Calculated properties

NH4⁺-assisted Si–O cleavage by aqueous HF2⁻ in the Si(OSiH3)3-OSiH3 model of SiO2, associative reaction path, 1 M etchant as a preformed complex, 3 added explicit waters; ωB97M-V/SMD//B3LYP-D4 (remark: this method missed its lab check; the change with temperature is unreliable); Gibbs energy barrier at 80 °C (largest rise from the reactants or any minimum reached first): 73.3 kJ/mol; log10 of the Eyring rate per bond in s⁻¹ (80 °C, 1 mol/L of preassociated etchant): 2.0
HF-induced Sn–N bond rupture in the oxidized tin nitride surface model Sn(OH)3-NHSn(OH)3 under aqueous conditions, 1 M etchant, 3 more waters treated explicitly, bond from the metal to the incoming group forms first; ωB97M-V/SMD//B3LYP-D4 (remark: this method missed its lab check; the change with temperature is unreliable; the metal has fewer neighbors than in many solids, so may react far more easily than its film; the metal may hold too few waters; ωB97M-V's barriers on metals are below measured ones; forms with a further bridge, which can be much lower, were left out); Gibbs energy barrier at 80 °C (largest rise from the reactants or any minimum reached first): 70.1 kJ/mol; log10 of the Eyring rate per bond in s⁻¹ (80 °C, 1 mol/L of etchant): 2.5